With PBE, we obtain for Sc5InN6 in C2/m an E_f of -1.52 eV atom⁻¹. Calculations on Fe5Co3 in Cmmm, orthorhombic with PBEsol (remark: doubtful: it includes the strain energy of another functional's geometry) yield an E_f of 0.00 eV atom⁻¹.